Within r²SCAN, Al(OH)₃ (space group P2₁2₁2₁) is found to have an average on-site IFC (Al) of 329 N/m, an average on-site IFC (O) of 422 N/m and an average on-site IFC (H) of 258 N/m.

Mobile holes (h⁺) in Ca₂RhTaO₆ (space group P2₁/c) was studied in HSE06+SOC, where its thermopower S with 1e+18 carriers/cm³ at room temperature equals 715 μV/K, its thermopower S with 1e+19 carriers/cm³ at room temperature equals 517 μV/K, its thermopower S with 1e+20 carriers/cm³ at room temperature equals 323 μV/K and its thermopower S with 1e+21 carriers/cm³ at room temperature equals 155 μV/K.

Ca₃V₂Si₃O₁₂ (space group P-1) was studied in r2SCAN+U, where its average on-site IFC (Ca) equals 147 N/m, its average on-site IFC (V) equals 333 N/m, its average on-site IFC (Si) equals 673 N/m and its average on-site IFC (O) equals 277 N/m.

CrPSeS₃ (space group C2/m) (600 K) was studied in r2SCAN+rVV10, where its median phonon MFP for thermal transport equals 36 nm, its median phonon group velocity (heat-carrying modes) equals 2.7 km s⁻¹ and its median heat-carrier lifetime equals 12 ps.